Simulation summary

We ran RPBE on bcc Mo Σ9 (114)[1$\bar{1}$0] symmetric tilt grain boundary, P diffusion (remark: the same calculation in r2SCAN missed its lab check) and found that its E(substitutional P) − E(most stable P state there) is 0.00 eV and its energy penalty for P as an interstitial or interstitialcy relative to its most stable state there is 0.12 eV.